DFT results

formula & space group & system & theory & remark & result \\
\hline
m-zirconium dioxide & - & La-on-Zr substitution adjacent to a Ge-on-Zr substitution (La_Zr–Ge_Zr), charge state 0, total spin 1/2, approximate point group C1 & DD-PBE0 on HSE06 geometries & a lower, rearranged state exists & spin population summed over all Ge atoms 0.00 electrons; spin population summed over all La atoms 0.01 electrons; spin population summed over all O atoms 1.02 electrons; spin population summed over all Zr atoms -0.03 electrons \\
tetragonal germania & - & Ru-on-Ge substitution (Ru_Ge), q = 0, S = 1, near-D2h (mmm) point group & HSE06 hybrid DFT & - & spin population summed over all Ge atoms 0.00 electrons; spin population summed over all O atoms 0.49 electrons; spin population summed over all Ru atoms 1.50 electrons \\
diamond-cubic Ge & Fd-3m & Hg on Ge's site, at the measured lattice, charge -1, spin 1/2, about Cs symmetry & PBEsol on HSE06 geometries & probably depends on the cell's size; sensitive to the k-mesh & spin population summed over all Ge atoms 0.93 electrons; spin population summed over all Hg atoms 0.07 electrons \\
zinc-blende Si0.5Ge0.5 & - & Pd-on-Si substitution (Pd_Si), atomically ordered alloy, Q = -1, spin state S = 1/2, point symmetry ≈ C1 & DD-PBE0 on HSE06 geometries & not the lowest state that a search found; the ground state is unsure; sensitive to the k-mesh & spin population summed over all Ge atoms 0.49 electrons; spin population summed over all Pd atoms 0.21 electrons; spin population summed over all Si atoms 0.30 electrons \\
alpha-quartz silica & - & Sn-on-Si substitution adjacent to a Ge-on-Si substitution (Sn_Si–Ge_Si), charge state -1, total spin 1/2, approximate point group C1 & DD-PBE0 on HSE06 geometries & a lower, rearranged state exists & spin population summed over all Ge atoms 0.01 electrons; spin population summed over all O atoms 0.55 electrons; spin population summed over all Si atoms 0.01 electrons; spin population summed over all Sn atoms 0.43 electrons \\